Computed values

r2SCAN+rVV10 gives the (1 1 0) facet of Cd2CaSe2S (space group Cmc21, No. 36) a surface formation energy of 0.49 J m⁻².